DFT results

According to HSE06, the (11-20) SrLaAsS surface (space group R3m, No. 160) (film thickness 6.5 Å) has an ionization energy of 3.75 eV.
According to HSE06, the (11-20) surface of LaPtBi (lanthanum platinum bismuthide) (space group P6_3mc, No. 186) (film thickness 7.1 Å) has an ionization energy of 3.80 eV.
According to BLYP, substitutional gallium on the tin site in a sheet of Sn2HfF8 (substituted fraction x = 1/8) (remark: doubtful) has an ionization energy of 4.67 eV.
At the HSEsol level, the (100) surface of Ca2CdAsSb (space group Cmc21) (8.8 Å film) shows an ionization energy of 3.97 eV.
At the r²SCAN+rVV10 level, an ultrathin sheet of C3NH5Br (space group P-1, No. 2) (1 layer thick) shows an ionization energy of 7.07 eV.
At the BEEF-vdW level, the (1 0 0) MgBeZn2O4 surface (space group I-42m, No. 121) (film thickness 6.6 Å) shows an ionization energy of 6.51 eV.
At the SCAN level, the (001) surface of α-cristobalite SiO2 (space group P41212) (8.8 Å film) shows an ionization energy of 8.38 eV. Measurements on SiO2 (amorphous) find an ionisation energy of 9.4 eV.
At the revTPSS level, an ultrathin sheet of CoI3 (space group C2/m, No. 12) (2-layer slab) shows an ionization energy of 5.49 eV.
At the PBEsol+SOC level, the (11-20) hexagonal gadolinium oxide surface (film thickness 5.6 Å) shows an ionization energy of 3.51 eV.
At the LDA level, the (010) surface of Ge5Si (space group P21/m) (6.0 Å film, hydrogen-capped) shows an ionization energy of 4.72 eV.
According to r²SCAN+rVV10, an ultrathin sheet of Pt2SSe2Te (space group P2_1, No. 4) (2-layer slab) (remark: doubtful) has an ionization energy of 5.84 eV.
At the rev-vdW-DF2 level, a sheet of ZrTi2Sn2Se10 (space group C2/m) (1 layer) shows an ionization energy of 5.68 eV.